DFT results

CaLa2IrO6 [P21/c] by DFT-r2SCAN → E_f -2.8 eV per atom